Task: estimate the GGA-PBEsol result for SrMnRhGe$_{2}$(100) (No. 119) (6.2 Å film).
Answer: density of states N(E) averaged over approximately E$_{F}$ ± 0.2 eV 0.522 states/eV per atom, spin polarisation of the electronic states near the Fermi level 1.18 % and largest local magnetic moment (spin contribution) 3.251 μB

Q: What does HISS give for HfTi$_{3}$C$_{2}$N$_{2}$(110) (No. 99) (8.7 Å film)?
A: The density of states N(E) averaged over approximately E$_{F}$ ± 0.2 eV is 0.162 states/eV per atom.